Calculated properties

| Compound | Symmetry | Case | Theory | Remark | Mean Fermi speed [10⁵ m/s] |
|---|---|---|---|---|---|
| ordered Ta0.5Nb0.5Au | P4/mmm | using the TaNbPd2 cell parameters | HSE06 | doubtful | 5.295 |
| SnCGe2 | P-4m2 | - | LDA | - | 5.788 |